Simulation summary

crystal, symmetry, case, theory, remark, result
Ba3Sr3Ir3Al2Ga, Cm, -, LDA, -, density of states within about 0.4 eV of the Fermi level 0.831 states/eV per atom
Na2AgAuTe2, P-6m2, -, PBEsol, -, volume 25.9 Å³ per atom
CsCdInCl6, P312, -, optPBE-vdW, -, shear modulus (Hill average) 5.95 GPa; Young's modulus (Hill average) 16.04 GPa; elastic constant C11 33.35 GPa; elastic constant C12 18.49 GPa; elastic constant C13 13.68 GPa
BaFeRhO6, P312, at 4.5 gigapascals, HSE06, doubtful, net magnetic moment 0.11 μB per atom
CsSe3, P-1, "under uniaxial strain of +2.4% in the [001] direction, other dimensions fixed", r2SCAN, -, calculated band gap 1.23 eV
CdHgSSe, P3m1, -2.4% biaxial strain in the (0001) plane, MACE-MPA-0 (machine-learned potential), -, "energy relative to the unstrained cell 7.731 meV/atom; mean in-plane stress, positive in tension -1.835 GPa"
Sr2NiPdS4, C2/m, -, PBEsol, -, volume 21.7 Å³ per atom
InGa4Sb5, Cm, -, LDA, doubtful: it includes the strain energy of another functional's geometry, formation energy -0.11 eV per atom
C10Br8N2, P2_1/c, at 2 gigapascals, MACE-MPA-0+D3(BJ) (machine-learned potential), -, volume 19.5 Å³ per atom
Cs2SF2Br4, I4/mmm, -, TASK, -, hole mass (harmonic mean over directions) 1.874 m_e
Zr6MnSn2, P-62m, at 4 gigapascals, HSE06, -, density of states within about 0.2 eV of the Fermi level 0.823 states/eV per atom
HfZrSe3Te, Pm, -, HSE06, doubtful: it includes the strain energy of another functional's geometry, formation energy -1.42 eV per atom
MgLa3N, Pmmm, (010) in-plane biaxial strain of -3%, HSE06, -, volume 27.3 Å³ per atom
Na2PtS2, Immm, -, PET-OMAD-S+D3(BJ) (machine-learned potential), -, lowest optical phonon at the zone centre (negative if imaginary) 96.39 cm⁻¹
BaSiSe3, C2/m, -, PBEsol, -, volume 27.7 Å³ per atom
C2F4, P2_1/c, at 4 gigapascals, G0W0+BSE, -, binding energy of the lowest direct exciton 3.833 eV; energy of the lowest bright exciton 7.263 eV; refractive index at 589 nm with excitons 1.497
Co4Pt5In, P4/mmm, -, PBEsol+DMFT, -, largest lasting moment of a d shell in the paramagnet 1.476 μB; largest instantaneous moment of a d shell 1.859 μB; mass enhancement of the quasiparticles 3.442
ZnIrF6, R-3, -, vdW-DF-C09, -, net magnetic moment 0.12 μB per atom
RuRh4Ni5, P3m1, -, AM05, -, net magnetic moment 0.38 μB per atom
Gd4BiSbN4, P4/mmm, -, HISS, -, calculated band gap 0.00 eV
C8H4Cl2N2, C2/c, -, rVV10, doubtful, hole mass (harmonic mean over directions) 1.847 m_e
Ca2SiS4, P2_1/m, -, r2SCAN, -, volume 22.3 Å³ per atom
CaMgAl2O5, Cm, -, HSE06, -, calculated smallest direct gap 4.850 eV; median energy of the optical transitions 12.30 eV
Pb2Hg2S3Te, Amm2, -, PBEsol, -, calculated band gap 0.29 eV